DFT results

## o-hafnium oxide [Pca21], native O interstitial (O_i), charge -1, spin 1/2, about C1 symmetry, nucleus: O with 3 Hf at 2.01 to 2.22 Å, 3.93 Å from the atom with the most spin
HSE results
remark: this charge is never the stable one; the electron may be partly the host's own
isotropic ¹⁷O hyperfine coupling a: -2.22 MHz
axial ¹⁷O hyperfine coupling b (A∥ = a + 2b): -3.17 MHz
quadrupole coupling eQVzz/h of ¹⁷O: 2.07 MHz
field-gradient asymmetry η: 0.26
net spin on the atom (in its Voronoi cell): 0.016 electrons
net p spin on the atom (in its PAW sphere): 0.014 electrons

## alpha-quartz silica [P3221], vacancy–H complex (V_Si–H_i), charge -2, spin 1/2, about C1 symmetry, nucleus: O with 1 Si at 1.64 Å, with the most spin
PBEsol on HSE06 geometries results
isotropic ¹⁷O hyperfine coupling a: -25.7 MHz
axial ¹⁷O hyperfine coupling b (A∥ = a + 2b): -118 MHz
quadrupole coupling eQVzz/h of ¹⁷O: -11.2 MHz
net spin on the atom (in its Voronoi cell): 0.775 electrons